Simulation summary

Task: estimate the DFT-r2SCAN result for an O atom (bonded to 1 In and 2 Ga; 3.80 Å from the defect) at interstitial H (charge -1; as H on metal; nearest metals Zn at 1.8 Å, In at 1.9 Å, Ga at 2.6 Å, Zn at 2.7 Å and Ga at 3.4 Å) in amorphous InGaZnO4 of low density (5.53 g/cm³) (remark: not checked against measurements; a learned potential made the glass; usually not the lowest form at this charge; without the cell's charged background, about 0.2 eV higher per unit of positive charge; with the core hole its sign may differ).
Answer: initial-state O 1s core-level shift (CLS) from the mean O binding energy in the defect-free film -0.29 eV and initial-state O 1s core-level shift (CLS) from the same atom's binding energy in the pristine structure 0.15 eV